Calculated properties

* an O vacancy with added N near the interface of amorphous SiO2 on amorphous InGaZnO4, 6.4 Å into the amorphous InGaZnO4 from interface 1: r²SCAN (remark: one site in one model; the glass itself may hold the carrier; the defect moves or rebonds away from this site; includes a wider rearrangement of the stack; an unsure charge correction; the same calculation in HSE06 missed its lab check) transition level above valence band of amorphous InGaZnO4 (+5/+4) 1.05 eV
* N_O defect near the interface between amorphous Al2O3 and the amorphous InGaZnO4 beneath it, at a depth of 0.4 Å in amorphous Al2O3 from interface 2, with 2 Al and 2 In nearest neighbors: r²SCAN (remark: one site in one model; a metastable level in HSE06; the glass itself may hold the carrier; the same calculation in HSE06 missed its lab check) transition level above valence band of amorphous InGaZnO4 (0/-1) 0.95 eV